When W2C3 (space group P6_3/mmc) is calculated with HSE06+D3(BJ), the computed bandgap is 0.0 eV.